Computed values

* AlBa$_{2}$O$_{3}$Br (space group #129): r²SCAN bulk modulus 40 GPa